{"formula": "ordered V2Ir3Al0.5In0.5", "sg": "#139", "xc": "SCAN", "remark": "doubtful: it includes the strain energy of another functional's geometry", "formation energy per atom [eV atom⁻¹]": -0.6}
{"formula": "Cd3HgZn3S7", "sg": "#160", "xc": "PET-MAD-S 1.6 (machine-learned potential)", "formation energy per atom [eV atom⁻¹]": -0.8}
{"formula": "ordered Mg0.2Cd0.8Te", "sg": "#82", "xc": "PET-OMat-S (machine-learned potential)", "formation energy per atom [eV atom⁻¹]": -0.5}
{"formula": "BaSc2As2", "sg": "#139", "xc": "hybrid DFT (HSE06)", "formation energy per atom [eV atom⁻¹]": -1.2}